Nd-substituted polar orthorhombic ZrO2 with Nd on 6.25% of cation sites and 1.56% of the O sites vacant to compensate it, clamped to the polar phase's (001) plane at -2% biaxial strain, in its own lowest orientation, one quasi-random Zr30Nd2O63 cell by r2SCAN+rVV10 → effective coordination number of Nd 6.4, mean bond length of Nd 2.350 Å, effective coordination number of Zr 6.6, mean bond length of Zr 2.142 Å, effective coordination number of O 3.3, mean bond length of O 2.146 Å